DFT results

ωB97M-V//r2SCAN+rVV10 gives the reaction H(g) + NH2* → NH* + H2(g) (abstraction by a radical) at a surface Si atom on 4H-SiC (0001) surface with the remaining sites H-covered (H bonded to a neighbouring Si, A = 0.98 nm² per cell) (remark: r2SCAN+rVV10 missed its lab check on barriers) an activation barrier (from the adsorbed state) of 0.77 eV, a transition-state energy (relative to the separated reactants) of 0.81 eV, a reverse barrier (from the adsorbed products) of 0.40 eV and an overall barrier (largest rise from any state to a later one, desorption included) of 0.81 eV. r2SCAN gives the complex formed by Y-site Zr and Y-site Si (Zr_Y–Si_Y) in cubic Y2O3 (lowest-energy configuration for each charge state) (remark: not checked against measurements) a relaxation volume (charge -1, Fermi level at the valence band top) of -0.5 Å³ and a relaxation volume (charge -1, Fermi level at the conduction band bottom) of -4.8 Å³. HSE06 on r2SCAN geometries gives SiC (polytype 3C, space group F-43m, dopant Mn, C-site dopant occupancy 3.12%, concentration 1.5×10²¹ cm⁻³) (periodic array of neutral dopants, undoped r2SCAN lattice, site symmetry m, no SOC) (remark: not checked against measurements; another form is close in energy, and other methods may prefer it) a calculated mean energy of the third-lowest minority-spin impurity band in the gap (above the valence band edge) of 1.37 eV, a calculated bottom of the third-lowest minority-spin impurity band in the gap (above the valence band edge) of 1.21 eV, a calculated top of the third-lowest minority-spin impurity band in the gap (above the valence band edge) of 1.43 eV, a filling of the third-lowest minority-spin impurity band in the gap of 100 %, a share on Mn of the third-lowest minority-spin impurity band in the gap of 60 % and a share on Mn's neighbors of the third-lowest minority-spin impurity band in the gap of 14 %. HSE06 on r2SCAN geometries gives an H atom (neighbours Zn at 1.57 Å (which has 3 O), Zn at 1.67 Å (3 O); nearest O at 2.54 and 2.67 Å) at interstitial H (charge -1; as H on metal; nearest metals Zn at 1.6 Å, Zn at 1.7 Å, Zn at 2.8 Å, Zn at 3.1 Å and Zn at 3.2 Å) in amorphous GaZnO_x (Ga/Zn = 1/5) (remark: such values missed their lab check, which had only other elements; a learned potential made the glass; usually not the lowest form at this charge; includes a lasting rearrangement of the glass) a quadrupole coupling C_Q of ²H of 0.089 MHz and a field-gradient asymmetry η of 0.28. HSE06 gives the complex formed by O-site N and O-site N (N_O–N_O) in hafnon (HfSiO4) (spin-1/2 center with charge +1 and roughly C1 symmetry) (remark: a lower, rearranged state exists) a net spin on all the Hf atoms of 0.04 electrons, a net spin on all the N atoms of 0.84 electrons, a net spin on all the O atoms of 0.09 electrons and a net spin on all the Si atoms of 0.04 electrons. HSE06 (partly with r2SCAN force constants) + T-matrix and Boltzmann transport gives C on Al's site in α-Al2O3 in R-3c (charge -1, no free-carrier scattering, 1e20 defects/cm³, averaged over directions) (remark: the same calculation in r2SCAN missed its lab check on dopants that give free carriers; the defect's scattering is probably a little low) a lattice thermal conductivity at 300 K (with only the defect's force-constant change) of 27.5 W/(m K). HSE06 predicts that the complex formed by a Cu interstitial and Hf-site Ca (Cu_i–Ca_Hf) in monoclinic HfO2 (lowest-energy configuration for each charge state) (remark: the supercell may bias an open shell's anisotropy; not checked against measurements) has a lowest principal value of the elastic dipole (positive if it expands the crystal) (charge 0) of 8.3 eV, a middle principal value of the elastic dipole (positive if it expands the crystal) (charge 0) of 14.8 eV and a highest principal value of the elastic dipole (positive if it expands the crystal) (charge 0) of 21.4 eV. LAK on r2SCAN geometries predicts that an O atom (bonded to 2 In and 2 Zn at 2.02 to 2.30 Å) in amorphous 5:1:6 indium-gallium-zinc oxide (non-defective cell, melt-quench realization 5) (remark: such values missed their lab check; a learned potential made the glass) has a quadrupole coupling C_Q of ¹⁷O of -2.29 MHz. r2SCAN+rVV10 gives the band of the symmetric Mo-O stretch of O bonded to three Mo (one mode per cell) at the reacting site after the step OH* → O* + H* (earlier: OH is adsorbed alone) on bare Mo(110) (1.1 nm² cell) (remark: the product may have lower forms) a mean length of the stretching bonds of 2.052 Å and a Cartesian force constant between the bond's two atoms (along the bond) of 7.9 eV/Å². r2SCAN+rVV10 predicts that the (010) face of orthorhombic NiSi (Pnma, b shortest), initially bare, with nitrogen adsorbed at an areal density of 3.5 atoms nm⁻² (in-plane supercell area: 1.13 nm2) (remark: a rebuilt layer, which a real surface needn't reach; the starting surface has a lower form) has a mean Bader charge before the modification (surface Si bonded to 2 N of the added atoms) of 0.30 e, a mean Bader charge after the modification (surface Si bonded to 2 N of the added atoms) of 1.98 e, a mean length of the intact back bonds to Ni before the modification (surface Si bonded to 2 N of the added atoms) of 2.320 Å and a mean length of the intact back bonds to Ni after the modification (surface Si bonded to 2 N of the added atoms) of 2.397 Å. HSE06 (relaxed in HSE06) predicts that F_O in amorphous Ga-Zn oxide (Ga:Zn = 1:1) (in place of an O atom that had two Ga neighbors at 1.83 and 1.84 Å and one Zn neighbor at 1.98 Å) (remark: a learned potential made the glass; not checked against measurements; one site in one model; includes a lasting rearrangement of the glass) has a Fermi level, counted upwards from the conduction band minimum, at which the ion takes two electrons and parts into a neutral O vacancy and a distant ion (charge +1) of -0.08 eV. DD-RSH-CAM gives Mo on Zr's site in ZrSiO4 in I41/amd a distance from the Mo atom to its nearest neighbour, O (charge -1) of 2.09 Å, a displacement of the Mo atom from the lattice site (charge -1) of 0.35 Å, a distance from the Mo atom to its nearest neighbour, O (charge -2) of 2.20 Å and a displacement of the Mo atom from the lattice site (charge -2) of 0.02 Å.